Calculated properties

an O vacancy near the interface of amorphous SiO2 on amorphous InGaZnO4, 3.0 Å into the amorphous SiO2 from interface 2, at a site bonded to 2 Si, Fermi level at the VBM of amorphous InGaZnO4, against O2 molecules / HISS (remark: one site in one model; not checked against measurements) / formation energy of the defect with charge q = +1 3.15 eV / formation energy of the defect with charge q = 0 6.31 eV
V_O near the a-HfO<sub>2</sub>/a-InGaZnO<sub>4</sub> interface, interface 2, depth 0.9 Å into a-InGaZnO<sub>4</sub>, CN(Ga) = 2, CN(Hf) = 1, Fermi energy at the a-InGaZnO<sub>4</sub> VBM, molecular O<sub>2</sub> as reference / HSE06 (remark: one site in one model; a nearby site is lower; a lower state of another sort isn't counted; a lower structure may be missing; not checked against measurements) / formation energy of the defect with charge q = +2 -2.59 eV
peroxide state of self-trapped holes (charge +2) in amorphous In-Zn oxide with cation ratio In:Zn = 5:1, on atoms within a few Å of an O site at the top of the valence band, originally bonded to Zn at 1.97 Å, Zn at 1.98 Å, In at 2.18 Å, Zn at 2.19 Å, In at 2.61 Å, Fermi level at the conduction band minimum, against the perfect film / HISS (remark: a learned potential made the glass; not checked against measurements, and a related check on crystals missed; one site in one model) / formation energy at charge +2 2.60 eV
CHOH adsorbed on Co/Si-terminated CoSi2(110) / rev-vdW-DF2 (remark: this method missed its lab check) / reaction energy to form it from the gases CH<sub>4</sub>, H<sub>2</sub>O and H<sub>2</sub> 1.35 eV
Co(EtCp) adsorbed on Al/Co-terminated CoAl(110) / optB88-vdW//rev-vdW-DF2 (remark: the same calculation in rev-vdW-DF2 missed its lab check) / energy of formation from Co(s), CH<sub>4</sub>(g) and H<sub>2</sub>(g) 5.79 eV
COH adsorbed on Rh(111) precovered with 6.0 O per nm², 1.01 nm² cell / rev-vdW-DF2 (remark: this method missed its lab check on clean surfaces) / reaction energy to form it from the gases CH<sub>4</sub>, H<sub>2</sub>O and H<sub>2</sub> 1.01 eV / change in adsorption energy relative to the clean surface (positive = weaker binding) 0.17 eV
interstitial H in a-InGaZnO<sub>4</sub> cooled at a rate of 3 K ps⁻¹, mean over 3 sites with 2 In around the hydroxyl's O, Fermi level at the conduction band minimum, against ½H2 / HSE06 (remark: a learned potential made the glass; not checked against measurements) / formation energy at charge +1 -0.73 eV
O vacancy near the SiO<sub>2</sub>/Si<sub>0.75</sub>Ge<sub>0.25</sub>(001) interface, Si<sub>0.75</sub>Ge<sub>0.25</sub> coherently strained to Si, a-SiO<sub>2</sub>, distance to interface 1: 2.7 Å, site coordination: 2 Si, E<sub>F</sub> = E<sub>VBM</sub>(Si<sub>0.75</sub>Ge<sub>0.25</sub>), reference: O<sub>2</sub> molecule / HSE06 (remark: one site in one model; not converged with the cell's size; not checked against measurements) / formation energy of the defect with charge q = +2 9.01 eV
peroxide O-O bond arising from self-trapping of holes (net charge +2) in amorphous In-Ga-Zn-O with [In]:[Ga]:[Zn] = 1:3:6, on atoms within a few Å of an O site at the top of the valence band, originally bonded to Zn at 1.95 Å, Zn at 1.96 Å, Zn at 2.04 Å, Zn at 2.06 Å, Fermi level at the conduction band minimum, against the perfect film / HSE06 (remark: a learned potential made the glass; not checked against measurements, and a related check on crystals missed; one site in one model) / formation energy at charge +2 4.35 eV
near-interface H interstitial at Al<sub>2</sub>O<sub>3</sub> on GaN(0001), 0.6 Å into the amorphous Al2O3 from interface 1, the Ga face, (0001), of GaN against Al2O3, bonded to 1 O at charge +1, bonded to 1 Al at charge -1, Fermi level at the VBM of GaN, against H2 molecules / r2SCAN (remark: one site in one model; not checked against measurements) / formation energy of the defect with charge q = 0 2.55 eV
Cl_i defect in amorphous In-Ga-Zn oxide, cation ratio In:Ga:Zn = 1:3:2, site where it relaxes to chloride at q = -1, with a Cl–Ga bond of 2.40 Å and a Cl–Zn bond of 2.68 Å, Fermi level at the CBM, referenced to ½Cl<sub>2</sub> / DD-PBE0 (remark: a learned potential made the glass; not checked against measurements; one site in one model) / formation energy at charge -1 -1.48 eV
atomic H adsorbed on Ru(0001) precovered with 1.3 dmbd per nm², 1.59 nm² cell, dmbd: 2,3-dimethylbutadiene / optB88-vdW//rev-vdW-DF2 (remark: the same calculation in rev-vdW-DF2 missed its lab check on clean surfaces) / E<sub>form</sub> (ref. H<sub>2</sub>(g)) -0.46 eV